Calculated properties

[DD-PBE0 on HSE06 geometries] β-N4Si3 in P63/m, no. 176, Re_Si, charge state +2, total spin 1/2, point group approx. Cs: net spin magnetization summed over all N sites = 0.27 electrons, net spin magnetization summed over all Re sites = 0.66 electrons, net spin magnetization summed over all Si sites = 0.07 electrons